SrLa<sub>2</sub>SnO<sub>6</sub> (strontium lanthanum tin oxide) (space group No. 146), R3-ordered, unlike-pair fraction 71% / SevenNet-l3i5 (machine-learned potential) (remark: doubtful: a label or description may not fit the structure that was computed) / V/N 16.3 Å³/atom
Na<sub>2</sub>SrSiSe<sub>4</sub> (space group No. 121) / WC / ΔE<sub>f</sub> -1.21 eV/atom